Simulation summary

Q: What does r²SCAN give for MgNi (space group P4/mmm, no. 123) (remark: without LO-TO splitting)?
A: The maximum zone-center phonon frequency (no LO-TO splitting) is 294 cm-1.

Q: What does GGA-PBEsol give for Na2TaBiO6 (space group R3, no. 146)?
A: The bulk modulus K is 129 GPa.

Q: What does HSE give for La2IrTe (space group R-3m, no. 166)?
A: The formation energy per atom is -1.29 eV per atom.

Q: What does optB88-vdW give for ReVS3Te (space group P3m1)?
A: The net magnetization is 0.12 μ_B/atom.